Simulation summary

GeSbSe (Pnna) by hybrid DFT (HSE06) => calculated minimum vertical gap between the valence and conduction bands 1.75 eV, calculated band-gap energy (incl. SOC) 1.65 eV, calculated min. direct gap (incl. SOC) 1.72 eV
Y2Cu3AuAl4 (P-4m2, No. 115) by DFT (r2SCAN) => Im ε_inter at ħω = 0.5 eV 48, Im ε_inter at ħω = 0.75 eV 42, Im ε_inter at ħω = 1 eV 32, Im ε_inter at ħω = 1.25 eV 20, Im ε_inter at ħω = 1.5 eV 17, Im ε_inter at ħω = 2 eV 7.7